Simulation summary

Crystal; Symmetry; System; Theory; Remark; Result
cubic diamond (C); -; substitutional Ge dopant next to the H interstitial (Ge_{C}–H_{i}), net spin 1 μB at charge 0 and 0 μB at charge -1, in a metastable form at charge 0; HISS; the pair isn't bound at some charges; "total mass-weighted distortion ΔQ (0/-1) 0.45 amu^½ Å; ΔR_max between charge states 0 and -1 0.07 Å"
monoclinic ZrO2; P21/c; C on O's site, on the O site with 3 Zr neighbours at a mean 2.09 Å, net spin 2 μB at charge +2 and 1 μB at charge +1, in a metastable form at charge +1; r2SCAN; "one charge is never the lowest (negative U); the spin is unsure; this method missed its lab check"; "ε(2+/+) − Ev 2.28 eV; Ec − ε(2+/+) 1.87 eV"